At the r²SCAN+U level, Li3MnScTiO6 in C2 (remark: the magnetic order is undecided) shows a net magnetic moment of 0.00 μB/atom.

At the r²SCANh level, V5O9 in P-1 (remark: the magnetic order is undecided) shows a net magnetic moment of 0.00 μB/atom.

At the r²SCAN+rVV10 level, SnV2Br6 in C2/m shows a net magnetic moment of 0.00 μB/atom.

According to r2SCAN meta-GGA, RbZr2O2N in P63/mmc has a net magnetic moment of 0.00 μB/atom.